Calculated properties

Crystal  Space group  System  experiment  Method  Remark  Result
MnCo7  P-6m2  -  -  PBEsol  doubtful  lowest zone-centre optic mode frequency (negative when imaginary) 148.2 cm^-1
HfCo5  F-43m  -  -  PBEsol+DMFT  -  maximum PM-phase persistent d-shell moment 1.473 Bohr magnetons; highest instantaneous on-site magnetic moment of the d electrons 1.807 Bohr magnetons
Cu2MnTiS4  Fmm2  in the Cu2MnZrS4 lattice  -  AM05  -  CBM effective mass 0.80 m0
Sc3Co4Cu  R-3m  -  -  PBEsol  -  V/N 13.4 Å^3/atom
SrPbMgH6  P3m1  -  -  WC  -  enthalpy of formation -0.20 eV per atom
urea phase IV (CH4N2O)  -  at a pressure of 2 GPa  -  rVV10  -  lattice constant a 3.532 Å; cell length b 7.223 Å; lattice parameter c 4.672 Å; D_calc 1.673 g/cc; mean nearest-neighbor separation 1.084 Å; minimum distance from O to its nearest neighbors 1.271 Å
U4Ir4TlIn  P4/m  under biaxial strain of +0.75% in the (001) plane  -  PBEsol  -  lattice constant a 7.709 Å; lattice parameter c 3.399 Å; D_calc 16.77 g/cc; mean nearest-neighbor separation 2.808 Å; minimum distance from In to its nearest neighbors 2.975 Å; distance from In to its farthest first-shell neighbor 3.399 Å
wurtzite GaP  P63mc  +3% shear strain between [1-100] and [0001]  unstrained GaP (F-43m): hole mass 0.67 m_e (300 K)  PBEsol  -  m_h* (harmonic average over directions) 0.271 m0; energy difference ΔE with respect to the unstrained lattice 2.401 meV atom⁻¹; shear stress σ_s 1.280 GPa